Computed values

| Crystal | Space group | Theory | Remark | ΔEf [eV/atom] |
|---|---|---|---|---|
| MoNb₂C (molybdenum niobium carbide) | No. 63 | DFT (r2SCAN) | - | -0.1 |
| BeCd₅Te₆ (beryllium cadmium telluride) | No. 156 | LAK | doubtful: it includes the strain energy of another functional's geometry | -0.5 |
| carbon diselenide (CSe₂) | No. 64 | PET-OMat-S (machine-learned potential) | doubtful: it includes the strain energy of another functional's geometry | 0.7 |
| Mn₂Zr₂CSn₂ | No. 139 | DFT (r2SCAN) | doubtful | -0.5 |